First-principles data

formula, symmetry, system, method, remark, lattice thermal conductivity κ_L at 300 K including only the force-constant perturbation of the defect [W m⁻¹ K⁻¹]
alpha-Al2O3, R-3c, "point defect Cu_Al, defect charge -2, Cu in a relaxed off-site position, scattering by free carriers excluded, 1e20 defects per cm³, mean over crystal directions", HSE06 (partly with r²SCAN force constants) + T-matrix and Boltzmann transport, the same calculation in r2SCAN missed its lab check on dopants that give free carriers; the defect's scattering is probably a little low; may not be converged in the phonon mesh, 29.6